DFT results

When a hafnium-for-indium substitution (Hf_{In}) in rhombohedral ZnInGaO4 (IGZO) in No. 160 (ordered structure, +1 charge state) is calculated with HSE06, the hafnium–oxygen distance for the 6 closest oxygen neighbors is 2.10 Å and the stretching force constant between hafnium and each of its 6 nearest oxygen atoms is 4.6 eV/Å².
We ran r2SCAN+rVV10 on the etch step (*O)SiF3 + HCl(g) → *OH + SiClF3(g) (HCl breaking the last Si-O back bond; once the site has reacted with 2 HF) on amorphous SiO2 surface with an OH density of 4.1 nm⁻² (1.45 nm² cell, Si site starting with 1.56, 1.57 and 1.57 Å bonds to F and one 1.60 Å bond to O) (remark: this method missed its lab check on barriers; one patch of a glass that a learned potential made; one site of one small amorphous model; the surface is metastable, as it has a lower form) and found that its E(TS) − E(adsorbed state) is 1.31 eV, its ETS relative to the separated reactants is 0.90 eV and its activation energy of the reverse reaction, measured from the adsorbed products is 0.80 eV.